DFT results

Compound & Space group & Functional & Result \\
\hline
orthorhombic ordered Ba$_{2.5}$Sr$_{2.5}$Bi$_{3}$ & Amm2, No. 38 & r2SCAN+rVV10 & C11 43.8 GPa; C12 11.6 GPa; C13 11.1 GPa; C22 66.9 GPa; C23 20.7 GPa; C33 69.4 GPa \\
RbVO(P2O7) & P21/c & DFT-r2SCAN & C44 10.9 GPa; C55 7.2 GPa; C66 39.1 GPa; C15 -7.8 GPa; C25 -2.9 GPa; C35 -7.9 GPa \\
Rb2NiF4 & I4/mmm & r2SCAN+U & C11 96.9 GPa; C12 30.4 GPa; C13 25.3 GPa; C33 81.0 GPa; C44 12.5 GPa; C66 32.4 GPa \\
cubic Y$_{2}$MnS$_{4}$ & Fd$\bar{3}$m, No. 227 & DFT-r2SCAN & C11 94.7 GPa; C12 53.3 GPa; C44 31.8 GPa \\